Computed values

platinum palladium silicide Pt3PdSi4 in Pm
functional: DFT-PBEsol
shortest distance from Pd to its first shell of neighbours: 2.426 Å
longest distance from Pd to its first shell of neighbours: 2.887 Å

platinum palladium nickel silicide PtPd2NiSi4 in Pm
functional: DFT (LDA)
shortest distance from Pd to its first shell of neighbours: 2.388 Å
longest distance from Pd to its first shell of neighbours: 2.824 Å

Ni3PdGeSi3 in Pm
functional: DFT-PBE
shortest distance from Pd to its first shell of neighbours: 2.375 Å
longest distance from Pd to its first shell of neighbours: 2.799 Å

PdBrCl in Cc
functional: rev-vdW-DF2
shortest distance from Pd to its first shell of neighbours: 2.340 Å
longest distance from Pd to its first shell of neighbours: 2.441 Å